Simulation summary

We ran r²SCAN+rVV10 on pentakis(dimethylamido)tantalum adsorbed on a full inhibitor layer of bis(dimethylamino)dimethylsilane (bound by SiMe2(NMe2)2 → SiC4H12N* + C2H6N*; 1.3 per nm²), less one molecule per cell, on clean (110) surface of tungsten (1.48 nm² supercell) and found that its minimum interatomic distance between H of the adsorbed molecule and W of the substrate surface is 2.20 Å, its height of the precursor Ta atom above the topmost heavy atom of the undisturbed layer is 1.8 Å and its net molecular charge in the adsorbed state (Bader partitioning) is -0.04 e.